Simulation summary

Calculations on the entrance-channel complex of the gas-phase NbF4I + HI → NbF3I2 + HF protolysis (singlet) with ωB97X-D3(BJ) yield an entropy difference ΔS vs. free reactants (298 K, 1 bar) of -127.8 J/(mol K) and a total Hirshfeld charge of the reactant 1 fragment of -0.21 e. Calculations on the product complex of the gas-phase protolysis Rh(CH2CHCHCH2)Cp + CH3SH → Rh(CH2CHCHCH2)(CH3S) + CpH (singlet) with ωB97X-D3(BJ) yield an entropy difference ΔS vs. free reactants (298 K, 1 bar) of -183.5 J/(mol K) and a total Hirshfeld charge of the reactant 1 fragment of 0.25 e. Calculations on the reactant complex of the gas-phase ligand exchange ScH2Br + AlH3 → ScH3 + AlH2Br (singlet) with ωB97X-D3(BJ) yield an entropy difference ΔS vs. free reactants (298 K, 1 bar) of -139.1 J/(mol K), a Sc–Al distance for the extra bond between the two reactants of 2.84 angstrom, a MBO of the extra Sc–Al bond between the two reactants of 0.37, a H–Al distance for the extra bond between the two reactants of 1.72 angstrom, a MBO of the extra H–Al bond between the two reactants of 0.50 and a total Hirshfeld charge of the reactant 1 fragment of 0.05 e. Calculations on the product complex of the gas-phase ligand exchange SnCl2 + Al(N(CH3)2)3 → Sn(N(CH3)2)Cl + Al(N(CH3)2)2Cl (singlet) with ωB97X-D3(BJ) yield an entropy difference ΔS vs. free reactants (298 K, 1 bar) of -207.3 J/(mol K), a Sn–N distance for the extra bond between the two reactants of 2.24 angstrom, a MBO of the extra Sn–N bond between the two reactants of 0.48 and a total Hirshfeld charge of the reactant 1 fragment of -0.16 e.